DFT results

harmonic transition-state theory on rev-vdW-DF2 gives Cl loss from Ti(CH₃)Cl₃* to give Ti(CH₃)Cl₂* and Cl* on the Al-terminated (110) facet of Al₃Ti already carrying 17.1 Al adatoms per nm² (surface cell area 1.4 nm²) (remark: this method missed its lab check on clean surfaces' barriers; DFT didn't follow the whole path; may be too fast, as any rise to the separated fragments isn't counted) a log10 of the forward rate constant in s⁻¹ (200 °C) of 10.3, a log10 of the forward rate constant in s⁻¹ (300 °C) of 10.5, a log10 of the forward rate constant in s⁻¹ (400 °C) of 10.7 and a log10 of the reaction probability per collision from the gas (300 °C) of -1.6.
harmonic transition-state theory on RPBE//rev-vdW-DF2 predicts that the reaction Co(tmeda)Cl2* → CoCl2* + tmeda* on Co/Si-terminated CoSi(100) precovered with 14.1 Si per nm² (1.56 nm² cell, tmeda: tetramethylethylenediamine) (remark: the surface itself rearranges; an adsorbed state may be short-lived; a lower path, on which other bonds change too, may exist; only an estimate, as no saddle converged; may be too fast, as any rise to the separated fragments isn't counted; further bonds break past the saddle) has a log10 of the forward rate constant in s⁻¹ (200 °C) of 10.7, a log10 of the forward rate constant in s⁻¹ (300 °C) of 11.3 and a log10 of the forward rate constant in s⁻¹ (400 °C) of 11.7.